Simulation summary

When TiN (space group Fm-3m) (in tension along [210], other stresses relaxed) is calculated with r2SCAN (remark: past the first instability in r2SCAN), the ε_trans along [001] at ε_axial = +12.5% is -2.0 %, the ε_trans along [001] at ε_axial = +15% is -2.3 %, the ε_trans along [001] at ε_axial = +17.5% is -2.6 % and the ε_trans along [001] at ε_axial = +20% is -2.9 %.
We ran r2SCAN on Ta (space group Im-3m) (under a constant hydrostatic pressure of 4 GPa, in tension along [100], other stresses relaxed, stress and strain counted from the hydrostatic state) and found that its ε_trans along [010] at ε_axial = +1% is -0.4 %, its ε_trans along [010] at ε_axial = +2.5% is -0.9 %, its ε_trans along [010] at ε_axial = +5% is -1.8 %, its ε_trans along [010] at ε_axial = +7.5% is -2.6 %, its ε_trans along [010] at ε_axial = +10% is -3.4 % and its ε_trans along [010] at ε_axial = +12.5% is -4.2 %.
We ran r2SCAN on Ga2O3 (space group C2/m) (β-gallia-type structure, axes b < c < a, β = 104°, in tension along [10-1], other stresses relaxed) and found that its lateral strain normal to both the tensile axis and [010] at 1% elongation is -0.3 %, its lateral strain normal to both the tensile axis and [010] at 2.5% elongation is -0.7 %, its lateral strain normal to both the tensile axis and [010] at 5% elongation is -1.3 %, its lateral strain normal to both the tensile axis and [010] at 7.5% elongation is -1.9 % and its lateral strain normal to both the tensile axis and [010] at 8.8% elongation is -2.1 %.
When GaAs (space group F-43m) (under a constant hydrostatic pressure of 8 GPa, in tension along [111], other stresses relaxed, stress and strain counted from the hydrostatic state) is calculated with r2SCAN, the lateral strain normal to both the tensile axis and [1-10] at 25% elongation is -2.8 %.
We ran r2SCAN on cubic nickel monoaluminide (space group Pm-3m) (constant hydrostatic P = 8 GPa, tension ∥ [100], other σ_ij relaxed, σ and ε referenced to the state under P alone) and found that its ε_trans along [010] at ε_axial = +15% is -5.6 %, its ε_trans along [010] at ε_axial = +17.5% is -6.4 %, its ε_trans along [010] at ε_axial = +20% is -7.3 %, its ε_trans along [010] at ε_axial = +22.5% is -8.0 %, its ε_trans along [010] at ε_axial = +25% is -8.7 % and its ε_trans along [010] at ε_axial = +27.5% is -9.3 %.
We ran r2SCAN on orthorhombic titanium disilicide (space group Fddd) (structure type C54, axis convention c > a > b, tensile axis [100], other σ_ij = 0) and found that its ε_trans along [010] at ε_axial = +11.2% is -0.8 %, its ε_trans along [010] at ε_axial = +11.6% is -0.9 %, its ε_trans along [010] at ε_axial = +11.9% is -0.9 %, its ε_trans along [010] at ε_axial = +12.2% is -1.0 % and its ε_trans along [010] at ε_axial = +12.5% is -1.1 %.
We ran r2SCAN on rhombohedral aluminium oxide (space group R-3c) (corundum lattice, stretched along [0001] with full lateral and shear relaxation) (remark: past the first instability in r2SCAN) and found that its ε_trans along [2-1-10] at ε_axial = +15% is -1.6 %, its ε_trans along [2-1-10] at ε_axial = +17.5% is -1.6 %, its ε_trans along [2-1-10] at ε_axial = +20% is -1.4 %, its ε_trans along [2-1-10] at ε_axial = +21.2% is -1.3 % and its ε_trans along [2-1-10] at ε_axial = +22.5% is -1.0 %.
We ran r2SCAN on monoclinic hafnium dioxide (space group P2_1/c) (baddeleyite-type, a < b < c setting, β = 100°, [001] compression with zero transverse and shear stresses) (remark: the structure may change to another form before the highest stress; past the first instability in r2SCAN) and found that its transverse strain ε_⊥ orthogonal to [010] and the load under an applied compressive strain of 26% is 6.5 %, its transverse strain ε_⊥ orthogonal to [010] and the load under an applied compressive strain of 27% is 7.3 %, its transverse strain ε_⊥ orthogonal to [010] and the load under an applied compressive strain of 28% is 8.2 % and its transverse strain ε_⊥ orthogonal to [010] and the load under an applied compressive strain of 30% is 9.8 %.